Calculated properties

| formula | functional | remark | site-to-site jump frequency per path along the second-easiest direction at 25 °C [s⁻¹] | site-to-site jump frequency per path along the second-easiest direction at 100 °C [s⁻¹] | site-to-site jump frequency per path along the second-easiest direction at 250 °C [s⁻¹] | site-to-site jump frequency per path along the second-easiest direction at 400 °C [s⁻¹] |
|---|---|---|---|---|---|---|
| isolated Si adatom on Mo(211) | transition-state theory on PBEsol with r2SCAN+rVV10's prefactor | the same calculation in r2SCAN+rVV10 missed its lab check on barriers | 1.6e-21 | 8.4e-15 | 3.9e-07 | 0.0070 |
| isolated O adatom on Cu(110) | transition-state theory on r2SCAN+rVV10 | this method missed its lab check on barriers | 21000 | 800000 | 5e+07 | 4.8e+08 |
| isolated Y adatom on the bare GaN(10-10) surface | transition-state theory on rev-vdW-DF2 with r2SCAN+rVV10's prefactor | the same calculation in r2SCAN+rVV10 missed its lab check on barriers; the adatom is metastable, as it's lower once it enters or rearranges the surface | 3.5e-38 | 4.6e-28 | 1.5e-16 | 3.8e-10 |
| isolated Ag adatom on the bare InAs(110) surface | transition-state theory on rev-vdW-DF2 with r2SCAN+rVV10's prefactor | the same calculation in r2SCAN+rVV10 missed its lab check on barriers | 0.095 | 42 | 43000 | 2e+06 |